Computed values

1. Ni3CoSi8 [Cmmm, no. 65]: PBEsol (remark: doubtful: it includes the strain energy of another functional's geometry) enthalpy of formation -0.49 eV/atom
2. CuAu2Pd2Co [Pm, no. 6], (001) biaxial strain, ε = +2%: EAM (force field) volume 14.9 Å³ per atom
3. Al8Cu3Ni [C2, no. 5]: PBE enthalpy of formation -0.24 eV/atom
4. Pb2MnCa [I-4m2, no. 119], (001) biaxial strain, ε = +2%: LDA DOS within ~0.2 eV of EF 0.768 states/eV per atom, largest single-site spin moment (m_max) 4.215 μ_B
5. spinel Al2CdS4 [Fd-3m, no. 227]: PBEsol crystal density 3.630 g/cm^3, average distance from each atom to its closest neighbor 2.433 Å, lattice parameter a 10.25 Å, average distance from the Cd site to its 4 nearest neighbors 2.472 Å; vs expt.: density = 3.65 g/cm³ (spinel, high-pressure phase, made at 4.5 GPa and 400 C, X-ray density), a = 10.24 Å (spinel, phase made at high pressure)
6. AlGaPSb [Pmm2, no. 25], (010) biaxial strain, ε = -2%: PET-OMat-S+D3(BJ) (machine-learned potential) wavenumber of the lowest-lying optical phonon at the Brillouin zone centre (negative if imaginary) 64.75 1/cm
7. SrPbO2 [P4/mmm]: MACE-MPA-0 (machine-learned potential) enthalpy of formation -1.99 eV/atom
8. Co2MgO4 [Fd-3m, no. 227], initial structure: Fd-3m: PBE isotropic shear modulus μ (Hill approximation) 72.96 GPa, E_Hill 194.3 GPa, total energy with respect to the Pmmn structure -70.03 meV atom⁻¹, Poisson's ratio (Voigt–Reuss–Hill average) 0.332, polycrystalline longitudinal sound velocity 7.591 km s⁻¹
9. AgK5Se3 [P-62m, no. 189]: PBEsol wavenumber of the lowest-lying optical phonon at the Brillouin zone centre (negative if imaginary) 25.33 1/cm
10. Ta3FeS6 [P6322], spins ferromagnetic: r2SCAN (remark: doubtful: it includes the strain energy of another functional's geometry) enthalpy of formation -1.12 eV/atom
11. Nb4S5Se3 [P3m1, no. 156]: r²SCAN+D3(BJ) lattice parameter a 3.376 Å, c-axis lattice parameter 24.90 Å, crystal density 5.194 g/cm^3, average distance from each atom to its closest neighbor 2.512 Å, shortest bond length from Nb to its first coordination sphere 2.463 Å, largest Nb–ligand distance in the first coordination shell 2.597 Å
12. NbTi6N7 [R-3m, no. 166], at a pressure of 9 GPa: r2SCAN volume 9.4 Å³ per atom